First-principles data

YSeS (Pmmn), 2 + 2 superlattice by GGA-PBEsol => 50th-percentile optical transition energy 4.552 eV